1. FeCoRuGe [R3m]: DFT (LDA) computed bandgap 0.00 eV
2. vanadium(IV) oxide [C2/m]: hybrid DFT (HSE06) maximum spin magnetic moment on a single atom 0.909 μB
3. Ta7Pt6 [R-3m]: HSE12s DOS within ~0.4 eV of E_F 0.517 states/eV per atom
4. RhNiZnGa [F-43m], ε_biax = +1.2% in the (110) plane: PBEsol+DMFT largest local d moment surviving at long times in the paramagnet 0.091 μB, highest instantaneous on-site magnetic moment of the d electrons 1.103 μB, quasiparticle mass enhancement 1/Z 1.225
5. Ba4Mg3Cu [P4/mmm]: hybrid DFT (HSE06) computed bandgap 0.00 eV
6. Ru3Co3Ni2 [Immm], on the lattice of Fe3Co3Ni2: DFT (r2SCAN) DOS within ~0.2 eV of E_F 0.993 states/eV per atom, DOS spin polarization near E_F 9.93 %, maximum spin magnetic moment on a single atom 2.123 μB
7. Ta5Cr2 [R-3m]: DFT (r2SCAN) DOS within ~0.2 eV of E_F 1.009 states/eV per atom
8. VZrPt2S8 [P3m1]: MVS net magnetic moment μ 0.09 μB/atom
9. anorpiment (arsenious sulfide): rev-vdW-DF2 electron effective mass m* 0.61 mₑ
10. C14H18Br2At2N2 [P-1], at p = 3 GPa: hybrid DFT (HSE06) (remark: doubtful: the cell isn't fully relaxed) computed bandgap 3.30 eV
11. CoMn [P3m1], ε_biax = +2.4% in the (10-10) plane: PBEsol+SOC DOS within ~0.2 eV of E_F 1.389 states/eV per atom, maximum spin magnetic moment on a single atom 1.361 μB, magnitude of the largest atomic orbital magnetic moment 0.061 μB
12. C4H8N2O2Se [P-1], at p = 4.5 GPa: HISS computed bandgap 3.33 eV
13. C4H9Cl2F3O3PTeSb [P21/c]: optB88-vdW electron effective mass m* 1.34 mₑ
14. Ag3InP2O8 [C2/m], (001) biaxial strain, ε_∥ = +3%, ε_⊥ = 0: DSH computed bandgap 4.26 eV
15. potassium biselenite [P-1]: DFT (LDA) electron effective mass m* 1.67 mₑ
16. PtAu4Zn4 [I4/mmm]: DFT (r2SCAN) D_calc 14.63 g/cc, average nearest-neighbour interatomic distance 2.710 Å, unit-cell edge length a 8.768 Å, c 3.673 Å, Zn-site bond length averaged over the 12 nearest neighbours 2.800 Å
17. Ca2HfNbSe6 [P4/mmm], same cell size and shape as Sr2HfNbSe6: SOGGA computed bandgap 0.00 eV
18. Bi2O3 [P-421c], -0.5% biaxial strain in the (001) plane: PET-OMAD-S (machine-learned potential) strain energy 0.168 meV per atom, mean biaxial stress (tension positive) -0.348 GPa
19. sodium lanthanum titanate [P4/mmm], same cell size and shape as NaLaSn2O6: SCAN (remark: doubtful) electron effective mass m* 0.75 mₑ
20. YZr2Au4Zn [R-3m]: MACE-MPA-0 (machine-learned potential) minimum optical phonon frequency ω_min at the Γ point (imaginary modes negative) 37.56 cm^-1
21. In2Al4As5Sb [P3m1]: TASK electron effective mass m* 0.14 mₑ
22. LaZn4Ga2 [Cmmm], at 5 GPa: MS1 computed bandgap 0.00 eV
23. LiLa2AuO2S2 [P-4m2]: DFT-PBEsol computed direct band gap 1.446 eV
24. IrPd5 [C2/m]: PET-OMat-S (machine-learned potential) enthalpy of formation 0.06 eV per atom